Simulation summary

1. indium phosphide (F-43m, no. 216), Si_In substitutional defect in the In core of a pure-edge Lomer dislocation, Burgers vector 1/2⟨110⟩, line along ⟨110⟩, glide plane (001), core structure: 5/7 ring, one defect per 16.7 Å of line: r2SCAN (remark: the crystal between the cell's cores is strongly sheared) distance from Si to its nearest atom (at the core, charge +1) 2.23 Å, Löwdin charge of Si (at the core, charge +1) 0.49 e, distance of its best site from the core's centre (charge +1) 4.9 Å, excess Voronoi volume of its best site in the clean core (charge +1) -9.2 %
2. HZO (Pc, no. 7), Sc-for-Hf substitution neighboring a vacancy on the O sublattice, on the O sublattice with 2 Hf and 1 Zr neighbours, average bond length 2.11 Å, total magnetization 0 μB for q = +1 and 1 μB for q = 0: DD-r²SCAN (remark: such values missed their lab check) vertical emission energy if radiative (electron capture at charge +1) 0.80 eV, vertical photoionization energy (electron release from charge 0) 3.08 eV
3. beta-silicon nitride, Al-for-Si substitution neighboring a Ti-for-Si substitution, charge 0, spin 1/2, about C1 symmetry, nucleus: Ti with 4 N at 1.83 to 1.89 Å, part of the defect, 4.48 Å from the atom with the most spin: PBEsol on HSE06 geometries net spin on the atom (in its Voronoi cell) -0.002 electrons
4. Mo/Au(111) (single adatom, 1.5% biaxial compression): r²SCAN+rVV10 (remark: not checked against measurements; the adatom is metastable, as it's lower once it enters or rearranges the surface) hopping diffusion barrier in the easiest direction 0.053 eV
5. bixbyite indium oxide (Ia-3, no. 206), Al-for-In substitution neighboring a Mo-for-In substitution, charge +3, C1 symmetry, local vibrational mode: the 3rd highest of 3 found about its light atoms, mostly of atoms other than the defect's Al, in a phonon gap: RPBE at r²SCAN's lattice (remark: its lab check passed, but had no case like this; the structure may be metastable in r2SCAN; further local modes may be missing; may lie within the host's longitudinal optical band) harmonic wavenumber 276 cm-1
6. hydroxylated monoclinic HfO2(-111), with 2.3 terminal OH and 2.3 bridging OH per nm², surface O atom (bonded to 2 H and Hf; donating an H bond to Cl; 0.1 Å above the adsorbate-free surface's top heavy atom) beside reacted GeCl4 (split into Cl3Ge (on Hf and O) and Cl (on Hf)), coverage 0.76 per nm²: r²SCAN on r²SCAN+rVV10 geometries (remark: other products may be lower) Bader charge of O (ground state) -1.33 e, Bader charge of O (with the core hole, counting its charge) -0.84 e
7. (11-20)-oriented α-AlF3, reaction Al(TMEDA)* + 3 F* → Al vacancy + AlF3(TMEDA)(g) (TMEDA = tetramethylethylenediamine) at a top Al atom (originally bonded to 5 F), simulation cell with a 1.39 nm² cross-section parallel to the surface: RPBE//r²SCAN+rVV10 (remark: not checked against measurements) desorption energy of the etch product 1.75 eV
8. gaseous SiOF, name: fluorooxosilicon: binary-encounter-Bethe (BEB) theory on G0W0 levels//ωB97X-D3(BJ) (remark: this method missed its lab check) peak total electron-impact ionization cross section 5.52 Å²
9. amorphous In-Ga-Zn oxide (In:Ga:Zn = 5:1:6), O atom (of those within 4 Å) whose 1s level changes most at an O vacancy (charge 0): LAK with a full core hole on r²SCAN geometries (remark: such values missed their lab check; a learned potential made the glass; some sites may ionize in a larger cell; some sites include a lasting rearrangement of the glass) onset of the O K-edge absorption (where the cross-section reaches 0.25 Mb, with 1 eV broadening, calibrated to ZnO's measured peak, mean over 26 sites) 531.59 eV, onset of the O K-edge absorption (where the cross-section reaches 0.25 Mb, with 1 eV broadening, calibrated to ZnO's measured peak, lowest of 26 sites) 530.72 eV, onset of the O K-edge absorption (where the cross-section reaches 0.25 Mb, with 1 eV broadening, calibrated to ZnO's measured peak, highest of 26 sites) 532.51 eV, scatter (1σ) of the onset of the O K-edge absorption (over 26 sites) 0.52 eV, onset of the O K-edge absorption (where the cross-section reaches 0.25 Mb, with 1 eV broadening, calibrated to ZnO's measured peak, mean over the 3 sites where it's bonded to 1 Ga and 3 Zn) 532.30 eV, onset of the O K-edge absorption (where the cross-section reaches 0.25 Mb, with 1 eV broadening, calibrated to ZnO's measured peak, mean over the 3 sites where it's bonded to 2 In, 1 Ga and 1 Zn) 531.45 eV
10. Si3N4 on the polar faces of GaN, N atom (bonded to 2 Si at 1.63 to 1.65 Å with an angle of 117°; 2.7 Å from the defect's centre; 3.5 Å into the amorphous Si3N4 from the interface at the Ga face (0001) of GaN) at an N vacancy (charge -1; 5.1 Å into the amorphous Si3N4 from the interface at the Ga face (0001) of GaN) in a stack: HSE06 ΔSCF (remark: atoms' shifts narrowly missed their lab check; one small model of the interface; includes a wider rearrangement of the stack; atoms move off their sites; a lower structure may be missing; includes this model's interface dipole) core-level N 1s binding-energy shift (relative to the mean line inside the GaN without the defect) -2.02 eV
11. hydrogen-passivated Si(100)-2×1 surface with one H bonded to each dimer Si atom, reaction Si-H* + AlMeCl2 → Si-AlCl2* + CH4 (ligand exchange on a hydrogen-ended surface), calculated in a cell of 1.18 square nanometers: RPBE//r²SCAN+rVV10 (remark: not checked against measurements) adsorption energy before reaction (negative if bound) 0.13 eV, reaction energy (from the separated reactants to the separated products) -0.32 eV, reaction energy (from the separated reactants to the adsorbed products, before desorption) -0.11 eV, desorption energy of the gaseous product -0.21 eV
12. hafnon (hafnium silicate), Cu-for-Hf substitution, spin magnetic moments of 2 and 1 μB in charge states -1 and -2, respectively: HSE06 + one-dimensional multiphonon theory (remark: the carrier changes its orbital on the way; from an extrapolated curve; other routes probably dominate; such values missed their lab check badly, and real capture can be far faster) direct multiphonon capture cross-section at 300 K (hole capture at charge -2) 8e-19 cm², direct multiphonon capture cross-section at 150 K (hole capture at charge -2) 1.3e-18 cm², direct multiphonon capture cross-section at 450 K (hole capture at charge -2) 5.7e-19 cm², direct multiphonon capture coefficient at 300 K (hole capture at charge -2) 4.9e-12 cm³/s, activation energy of the capture cross-section near 300 K (hole capture at charge -2) -0.02 eV
13. clean (110) surface of molybdenum, C atom (bonded to H and 2 C, and to 2 Mo of the surface) of intact adsorbed NiCp2, adsorbed at an areal density of 0.89/nm²: PBEsol ΔSCF on r²SCAN+rVV10 geometries (remark: not checked against measurements; partly dissociated, with a bond stretched by over 18%; at best metastable, as a reacted form is lower) core-level C 1s binding-energy shift (relative to C bonded to 4 H in gaseous CH4, after adding the adsorbate-free surface's work function) -1.84 eV
14. one Ne atom on free-standing graphene with a trivacancy, translocation transition state: RPBE-D3(0) on r²SCAN+rVV10 geometries (remark: the spin state depends on the k-mesh) net spin moment 0.97 μB
15. thermal ALD of CuAl2 on Al/Cu-terminated θ-CuAl2(101) from Cu(dmap)2, then AlH(CH3)2, doses: 10 Pa for 2 s then 100 Pa for 10 s, with 5 s purges, dmap: 1-dimethylamino-2-propoxide: a mean-field microkinetic model on rev-vdW-DF2 (worse than guessing on published processes) (remark: this model missed its lab check; the precursor already loosens a ligand as it lands; the model has no sink for the precursor's carbon, so any that stays limits growth; saturation is unsure, as dense layers rebuild the surface; the cycles deposit an excess of the co-reactant's metal, off the film's composition, with solid Al2O3 favoured; the co-reactant alone keeps depositing its own metal; not yet steady) net Al growth per cycle (200 °C) 1300 atoms/nm², net Cu growth per cycle (200 °C) 2.1 atoms/nm², net Al growth per cycle (400 °C) 51000 atoms/nm², net Cu growth per cycle (400 °C) 1.2 atoms/nm²
16. B in an interstitial site at the commensurate WSi2(110)/TiN(111) interface, WSi2 in its tetragonal form and TiN with Ti termination, A = 0.71 nm² per solute, coincidence lattice of 4:9 surface meshes, azimuthal rotation 0.2°, TiN strained by 1.2% and 0.4%: PBEsol (remark: not checked against measurements; an idealized interface, with no sites tried inside the TiN) segregation energy from an interstitial site in bulk WSi2 (negative if bound) (most stable site) -2.13 eV
17. the second transition state in the aqueous oxidation of the In-P bond of In(OH)2(H2O)-PH2 (a cluster model of InP) by H2O2 with H3O⁺, 3 further explicit waters, etchant at 1 mol/L, its parts already together, multistep oxidation; at this point: In-O forms: B3LYP-D4/C-PCM In-P distance (bond to the leaving group) 2.564 Å, magnitude of the imaginary frequency 92 cm-1, In-O distance (forming bond) 2.734 Å, angle between the forming bond and the bond to the leaving group 70 degrees
18. AlN:Zn,Ge (16.7 and 16.7 cat%, respectively), layered hexagonal structure with the layers fixed flat, zero pressure, one Al32Zn8Ge8N48 SQS: LDA (remark: the same calculation in HSE06 missed its lab check) calculated band gap (counting any defect levels) 1.0 eV
19. [Hf(C3H2O4)(H2O)6]²⁺(aq) ⇌ [Hf(C3H2O4)(OH)(H2O)5]⁺(aq) + H⁺(aq), ligand, in any protonation state: malonate: r²SCAN-D4/SMD//B3LYP-D4 with no outer waters and a literature proton hydration energy (remark: the same calculation in ωB97M-V/SMD missed its lab check; the method's mean absolute error on like measurements is 4.0 log units) pKa at 25 °C -0.3
20. 4H-silicon carbide, Au-for-Si substitution, 4H polytype, charge -2, spin 1/2, on the hexagonal site of Si, about Cs symmetry, nucleus: Si with 4 C at 1.80 to 1.90 Å, 3.12 Å from the atom with the most spin, mean of 2 alike: DD-PBE0 on HSE06 geometries net spin on the atom (in its Voronoi cell) 0.005 electrons
21. aluminum nitride, Sb-for-N substitution, spin magnetic moments of 1 and 0 μB in charge states +1 and 0, respectively: HISS + one-dimensional multiphonon theory with HSE06 coupling (remark: the carrier changes its orbital on the way; from an extrapolated curve; such values missed their lab check badly, and real capture can be far faster) direct multiphonon capture cross-section at 300 K (hole capture at charge 0) 1.9e-20 cm²
22. near-interface Si dangling bond with three C back-bonds at SiO2/4H-SiC(11-20), 0.8 Å into the 4H-SiC from interface 1, total charge 0, reaction: Si-H + H′2 → Si-H′ + HH′: HSE06 (remark: one path at one site in one model; an end point may not be fully relaxed; this method missed its lab check) energy of the initial state relative to the neutral passivated site alone and H2 in the gas 0.10 eV, energy of the transition state relative to the neutral passivated site alone and H2 in the gas 2.71 eV
23. wurtzite GaN with Ca on 25% of the cation sites and Sn on 25% of the cation sites, stress-free, one quasi-random Ga24Ca12Sn12N48 cell: HSE06 on r²SCAN+rVV10 geometries (remark: this method missed its lab check) calculated band gap (counting any defect levels) 1.1 eV
24. H-terminated diamond(111) (one H per surface C atom), band of the skeletal bend at N bonded to two C and Hf (mixed with the skeletal bend at Hf bonded to C and three N; symmetric Hf-N stretch of N bonded to two C and Hf; one mode per cell) at the reacting site after the step C-H* + Hf(NMe2)4 → C-Hf(NMe2)3* + HNMe2, cell covering 0.9 square nanometres: r²SCAN+rVV10 (remark: the product may have lower forms) share of the named motion in the band 24 %